BaMgPd2Zn2 (No. 164); r²SCAN; E_f: -0.5 eV per atom
LaLi2O2PrTe2 (No. 99); r²SCAN; E_f: -2.5 eV per atom